DFT results

r2SCAN+rVV10 predicts that Os$_2$Si$_3$ (#116) has an energy of formation of -0.41 eV/atom. When Os2Si3 (Pbcn) is measured, the formation enthalpy is -49.5 kcal/mol (298 K).
r2SCAN+rVV10 predicts that Tl$_3$Ca$_4$O$_9$ (#12) has an energy of formation of -2.01 eV/atom.
r2SCAN+rVV10 predicts that CaSnF6 (Fm-3m) has an energy of formation of -3.34 eV/atom.
DFT (PBEsol) predicts that NbP (#109) has an energy of formation of -1.11 eV/atom.
DFT (r2SCAN) predicts that VMnSb$_2$ (#164) has an energy of formation of -0.21 eV/atom.
DFT (r2SCAN) predicts that AgGa$_5$O$_8$ (#216) has an energy of formation of -1.74 eV/atom.
DFT (r2SCAN) predicts that Hf$_5$Si$_4$C (#92) (spin-paired calculation) has an energy of formation of -0.60 eV/atom.
DFT (r2SCAN) predicts that K$_{24}$Ag$_7$MgF$_{48}$ (#2) has an energy of formation of -2.43 eV/atom.
r2SCANh gives TlGa7Al24N32 (Cm) an energy of formation of -1.34 eV/atom.
DFT (r2SCAN) gives ScCu$_4$P$_2$ (#136) an energy of formation of -0.54 eV/atom.
DFT (r2SCAN) gives W$_3$Mn$_3$C (#227) an energy of formation of 0.01 eV/atom.
r2SCANh predicts that CuZn2InSe4 (I-42m) has an energy of formation of -0.76 eV/atom.
DFT (r2SCAN) predicts that SrPtIn (#62) has an energy of formation of -0.89 eV/atom.
DFT (r2SCAN) predicts that ScMoSi (#189) has an energy of formation of -0.51 eV/atom.
r2SCAN+U gives Cr$_2$UO$_6$ (#162) an energy of formation of -2.83 eV/atom.
DFT (r2SCAN) predicts that Pd$_4$GeAs$_3$ (#6) has an energy of formation of -0.32 eV/atom.
r2SCAN+rVV10 gives TiSi$_2$O$_6$ (#15) an energy of formation of -3.14 eV/atom.
DFT (r2SCAN) gives LaNi4Sb3O12 (P1) an energy of formation of -1.61 eV/atom.
DFT (r2SCAN) gives Zr$_6$FeTe$_2$ (#189) an energy of formation of -0.55 eV/atom.
DFT (r2SCAN) predicts that Sc$_3$HgO (#221) has an energy of formation of -1.63 eV/atom.
hybrid DFT (HSE06) gives Ag$_2$HgSiSeS$_3$ (#8) an energy of formation of -0.41 eV/atom.
DFT (r2SCAN) predicts that Ca$_4$RhZn (#216) has an energy of formation of -0.25 eV/atom.
HSEsol gives LuTa$_3$O$_9$ (#11) an energy of formation of -3.21 eV/atom.
DFT (r2SCAN) predicts that Zr$_6$C$_2$N (#164) has an energy of formation of -0.93 eV/atom.
DFT (r2SCAN) gives V$_3$Ru$_4$Si (#229) an energy of formation of -0.46 eV/atom.
DFT (r2SCAN) gives HfRhGa$_2$ (#107) an energy of formation of -0.76 eV/atom.
DFT (PBEsol) predicts that ScZr5N6 (C2/m) has an energy of formation of -1.98 eV/atom.
r2SCAN+rVV10 gives K$_2$PbTe$_2$ (#15) an energy of formation of -0.87 eV/atom.
HSEsol gives MgCN$_2$ (#166) an energy of formation of -0.68 eV/atom. In experiments on it, the formation enthalpy is -61 kcal/mol, or -0.661 eV/atom (298 K).
DFT (r2SCAN) predicts that CaMg$_6$Hf(BO$_3$)$_6$ (#148) has an energy of formation of -2.88 eV/atom.
r2SCAN+rVV10 predicts that GeAs$_4$Se$_7$ (#164) has an energy of formation of -0.11 eV/atom.
r2SCAN+rVV10 predicts that BaZnO$_2$ (#152) has an energy of formation of -2.31 eV/atom.